Simulation summary

Calculations on RhNi2Ag3 in P4/mmm with DFT-PBEsol yield a bulk elastic modulus of 169 GPa. Calculations on AuGeTe4 in C2/m (-1.2% biaxial strain in the (010) plane) with DFT-PBEsol yield an atomic volume of 25.6 Å3/atom. With HSEsol, we obtain for Na2CuPS4 in I-42m (remark: without LO-TO splitting) a maximum zone-center phonon frequency (no LO-TO splitting) of 555 cm⁻¹. Calculations on ZrVSe2Te2 in P2/m with DFT-HSE06 yield a total magnetic moment per atom of 0.23 μB/atom. Calculations on RuRhGaGe in F-43m (on the lattice of RuCoGaGe) with DFT-r2SCAN yield a mean density of states in a window of roughly ±0.2 eV centred on E_F of 0.247 states/eV per atom, a mean carrier speed at the Fermi energy of 4.072 10⁵ m/s, a Drude plasma energy ħω_p averaged over directions of 4.146 eV and a direction-averaged ρλ of 21.10 10⁻¹⁶ Ω m². With HISS, we obtain for HfIn2Sn in I-4m2 a mean density of states in a window of roughly ±0.2 eV centred on E_F of 0.290 states/eV per atom, a mean carrier speed at the Fermi energy of 6.443 10⁵ m/s, an isotropic shear modulus μ (Hill approximation) of 36.70 GPa, a Young's modulus (Voigt–Reuss–Hill average) of 96.63 GPa, an elastic stiffness coefficient c11 of 128.4 GPa and an elastic stiffness coefficient c12 of 79.47 GPa. Calculations on wurtzite GaP in P63mc (at 0.5 GPa) with DFT-r2SCAN yield a lowest zone-centre optic mode frequency (negative when imaginary) of 81.36 cm⁻¹, a relative permittivity ε_r (electronic contribution, averaged over directions) of 9.166 and a n_∞ (orientational average) of 3.028. Measurements on GaP (F-43m) at ambient pressure find an electronic permittivity of 9.1 (300 K) and a refractive index of 3.31 (visible). With rMS-RPBEl, we obtain for SrAgCuGe2 in I-4m2 a mean density of states in a window of roughly ±0.2 eV centred on E_F of 0.313 states/eV per atom.